Simulation summary

At the PBE level, orthorhombic CoRuGeSi (space group Pmn21) (remark: doubtful) shows a volume of 13.7 Å³/atom.
At the r2SCAN+rVV10 level, VSn3S8 (space group P2/m) shows a theoretical band gap of 0.00 eV.